Calculated properties

When Ni4Hg3Sn3 [P2/m] (ε_biax = +0.75% in the (001) plane) is calculated with DFT (LDA), the mean density of states in a window of roughly ±0.2 eV centred on EF is 0.438 states/eV per atom, the strain energy Es is 0.991 meV per atom and the mean in-plane stress σ∥ (positive = tensile) is 1.175 GPa. We ran DFT (r2SCAN) on B31 nickel monosilicide and found that its mean density of states in a window of roughly ±0.2 eV centred on EF is 0.242 states/eV per atom.